{"compound": "Σ11(113) grain boundary in Cu with its roomy atom taken out and its tight atom taken out, in a 2-fold cell", "method": "LDA (SIESTA, on a learned potential's structure, single-ζ)", "area-specific resistance [fΩ m²]": 0.06133}
{"compound": "a (11-21) grain boundary in Ru", "method": "LDA (SIESTA, unrelaxed, basis: double-ζ polarised)", "area-specific resistance [fΩ m²]": 0.3852}
{"compound": "S-doped Mo Σ13(510) GB (interstitial site 1)", "method": "LDA (SIESTA, on a learned potential's structure, single-ζ)", "area-specific resistance [fΩ m²]": 0.7617}
{"compound": "O-decorated Σ3(112) GB in Ir (interstitial position 1)", "method": "r²SCAN (our DFT code, on a learned potential's structure)", "area-specific resistance [fΩ m²]": 0.6518}
{"compound": "Σ5(310) grain boundary in copper with sulfur segregated to interstitial site 1", "method": "r²SCAN (CP2K, on a learned potential's structure)", "area-specific resistance [fΩ m²]": 0.9072}
{"compound": "a Σ3(111) grain boundary in Cu with O in hole 3, in a 3-fold cell", "method": "LDA (SIESTA, unrelaxed, minimal basis)", "area-specific resistance [fΩ m²]": 0.7593}
{"compound": "C-doped Ru (10-15) GB (model 2, dopant at interstitial site 2, vacancy at the open lattice site)", "method": "r²SCAN (our DFT code, on a learned potential's structure)", "area-specific resistance [fΩ m²]": 0.7503}
{"compound": "(21-30) Ru GB with S solute in interstitial void 1", "method": "r²SCAN (our DFT code, on a learned potential's structure)", "area-specific resistance [fΩ m²]": 0.8781}
{"compound": "Σ = 11 (113) grain boundary in copper modeled in a 3-fold cell with an interstitial carbon impurity at site 1", "method": "LDA (SIESTA, unrelaxed, basis: double-ζ polarised, transmission mesh ang: 130)", "area-specific resistance [fΩ m²]": 0.4321}
{"compound": "Σ17(410) grain boundary in Ir (structure 2) with Cl at interstitial site 1 and substitutional Cl at the large-volume site", "method": "LDA (SIESTA, on a learned potential's structure, single-ζ)", "area-specific resistance [fΩ m²]": 0.8978}
{"compound": "a (10-11) grain boundary in Ru with O in hole 1", "method": "r²SCAN (our DFT code, on a learned potential's structure)", "area-specific resistance [fΩ m²]": 0.8087}
{"compound": "a Σ13(134) grain boundary in Ir", "method": "r²SCAN (our DFT code, on a learned potential's structure)", "area-specific resistance [fΩ m²]": 0.6293}